Calculated properties

ordered W$_{0.5}$Mo$_{0.5}$Te$_2$ in P2$_1$/m, No. 11; DFT-LDA; density of states within about 0.4 eV of the Fermi energy: 0.340 states/eV per atom
Li2Sn5 in P4/mbm, (100) surface, 10.2 Å film; PET-OMat-S (machine-learned potential); surface energy γ: 0.4 J m-2
Tl$_4$C$_2$TeSe in R3m, No. 160; DFT (PBEsol); average volume per atom: 25 Å^3/atom
L12 Fe$_3$Pt in Pm$\bar{3}$m, No. 221, (111) slab, thickness t = 4.2 Å; DFT (PBE); electron work function: 4.5 eV
ordered Ge$_{0.5}$Si$_{0.5}$O$_2$ in C222$_1$, No. 20, (110) slab, thickness t = 10.2 Å; DFT (PBE); IP: 8.4 eV
InGaSSe, As dopant on a S site in a sheet, 1 in every 9 substituted; DFT (PBEsol); IP: 5.8 eV
gamma-Ca$_3$P$_2$O$_8$; HSE06@PBE; theoretical energy band gap: 7.5 eV
Pt2Mo-type VNi$_2$ in Immm, No. 71, (001) slab, thickness t = 15.0 Å; DFT (PBEsol); electron work function: 5.0 eV
TaS2, sheet; DFT (PBEsol); electron work function: 5.2 eV
HfC (hafnium monocarbide) in P6$_3$/mmc, No. 194; SCAN; density of states within about 0.4 eV of the Fermi energy: 0.084 states/eV per atom
B1 lithium chloride, (110) slab, thickness t = 9.1 Å; SevenNet-0+D3(BJ) (machine-learned potential); surface energy γ: 0.6 J m-2
Pb$_6$S$_5$Se in C2/m, No. 12; PET-OMat-S (machine-learned potential); lowest Γ-point phonon frequency excluding acoustic modes (imaginary reported as negative): 23.33 cm^-1
intermetallic Ti$_3$MoAl$_8$ in Imm2, No. 44, Ga dopant on an Al site (site 5 of 8), Ga doping level: 6.25%; DFT-LDA (remark: doubtful: the cells may differ in a second way, such as a distortion that only some of them made, so their differences needn't come from the stated change); density of states within about 0.4 eV of the Fermi energy: 0.539 states/eV per atom
MgTe (magnesium telluride), (10-10) film, roughly 12 Å in thickness, outermost Te sites occupied by Se; HSE06@PBE; IP: 6.3 eV
ordered Cd$_{0.5}$Zn$_{0.5}$O in R3m, No. 160, Mg dopant on a Zn site, Mg doping level: 25%; mBJ; theoretical widest band gap in the vicinity of the Fermi level: 1.879 eV; theoretical energy gap between occupied and unoccupied states: 1.879 eV
MoSeTe in Cm; vdW-DF-C09; electron effective mass m*: 0.59 m_0
iron nickel silicide (FeNiSi$_4$) in R$\bar{3}$m, No. 166, (11$\bar{2}$0) slab, thickness t = 7.6 Å; DFT (PBE) (remark: doubtful); surface energy γ: 1.5 J m-2
beryllium aluminum gallium oxide (BeAlGaO$_4$) in P2$_1$/m, No. 11; MACE-MPA-0 (machine-learned potential); enthalpy of formation: -2.6 eV atom⁻¹
MoSSe in P$\bar{3}$m1, No. 164, sheet, number of layers: 1; PBE+D3(BJ) (remark: doubtful); IP: 6.0 eV
TaMoSSe$_3$ in P3m1, No. 156; PBE+rVV10L; density of states within about 0.4 eV of the Fermi energy: 0.359 states/eV per atom
HfSe$_2$ (hafnium(IV) selenide) in P$\bar{3}$m1, No. 164, Sb dopant on a Se site, (0001)-oriented, in-plane biaxial strain of -3%, 1 of 18 sites doped; rev-vdW-DF2 (remark: doubtful: it includes the strain energy of another functional's geometry); energy of substitution: 2.6 eV
PtNiAl2 in Pmn21, Ga substituting for Ni, 12.5% Ga; DFT (PBEsol); density of states within about 0.4 eV of the Fermi energy: 0.365 states/eV per atom
ordered Na$_{0.5}$Li$_{0.5}$S in C2/m, No. 12, (010) slab, thickness t = 6.9 Å; PET-OMat-S (machine-learned potential); surface energy γ: 0.4 J m-2
BN (boron nitride), neutral N-on-B antisite in a sheet, 32 atoms/cell; DFT (PBEsol); conduction band minimum below the vacuum level: 1.4 eV